Computed values

With r2SCAN+U, we obtain for AgMo2O13P3 (space group No. 14) a density ρ of 3.98 g/cc and an energy relative to competing phases of -6 meV per atom.
With r2SCAN+U, we obtain for V2HfO5 (space group No. 63) a density ρ of 6.09 g/cc and an energy relative to competing phases of 41 meV per atom.